Computed values

1. Sn2Si5C in Pm, B substituting for C, 1 in 4: HSE06 hybrid DFT DOS near E_F (about ±0.4 eV) 0.126 states/eV per atom
2. AlB2 in P6/mmm: optB88-vdW DOS near E_F (about ±0.4 eV) 0.124 states/eV per atom
3. FeMn2O9Sr3 in P3m1, no. 156, Na dopant on a Sr site (site 2 of 3), 1 of 9 replaced: HSE06 hybrid DFT DOS near E_F (about ±0.4 eV) 0.095 states/eV per atom, spin polarisation near the Fermi level 45.01 %, total spin magnetic moment of the cell 11 μB, maximum local spin moment 3.257 μB
4. TiTaCr4 in F-43m, Hf substituting for Ti, 1 in 4: r²SCAN+rVV10 DOS near E_F (about ±0.4 eV) 0.651 states/eV per atom
5. AgCu2Pd3 in P-3m1, no. 164, neutral Pd vacancy (next to 3 Ag, 3 Cu and 6 Pd), periodic cell with 54 atoms: r2SCAN meta-GGA DOS near E_F (about ±0.4 eV) 0.496 states/eV per atom
6. Ca5Sr3 in R-3m, no. 166, neutral Ca vacancy (site 1 of 3), periodic cell with 32 atoms: r2SCAN meta-GGA DOS near E_F (about ±0.4 eV) 1.140 states/eV per atom
7. YTaN2 in R-3m: HISS DOS near E_F (about ±0.4 eV) 0.264 states/eV per atom
8. FeNiPt2 in P4/mmm, no. 123, vanadium dopant on a Pt site, 1 of 16 replaced: DFT (PBEsol) (remark: doubtful) DOS near E_F (about ±0.4 eV) 0.949 states/eV per atom, spin polarisation near the Fermi level -48.68 %, total spin magnetic moment of the cell 33.36 μB, maximum local spin moment 3.124 μB